α-quartz SiO2 (P3221), Al on Si's site next to Ge on Si's site, charge 0, spin 1/2, about C1 symmetry, nucleus: O with 1 Si at 1.62 Å and 1 Ge at 1.71 Å, 2.82 Å from the atom with the most spin / HSE06 (remark: HSE06, which gave the structure, may spread the hole too far) / isotropic ¹⁷O hyperfine coupling a: 1.00 MHz / axial ¹⁷O hyperfine coupling b (A∥ = a + 2b): -6.24 MHz / quadrupole coupling eQVzz/h of ¹⁷O: -7.02 MHz / field-gradient asymmetry η: 0.40 / net spin on the atom (in its Voronoi cell): 0.032 electrons / net p spin on the atom (in its PAW sphere): 0.030 electrons
monoclinic hafnia, vacancy-vacancy pair (v$_{O}$–v$_{O}$), charge -3, spin 1/2, on the O site with 4 Hf at a mean 2.20 Å and the O site with 4 Hf at a mean 2.20 Å, about Ci symmetry, nucleus: O with 3 Hf at 2.03 to 2.12 Å, 5.14 Å from the atom with the most spin, mean of 2 alike / HSE06 / isotropic ¹⁷O hyperfine coupling a: -2.79 MHz / axial ¹⁷O hyperfine coupling b (A∥ = a + 2b): -0.61 MHz / quadrupole coupling eQVzz/h of ¹⁷O: -0.98 MHz / field-gradient asymmetry η: 0.75 / net spin on the atom (in its Voronoi cell): 0.005 electrons / net p spin on the atom (in its PAW sphere): 0.001 electrons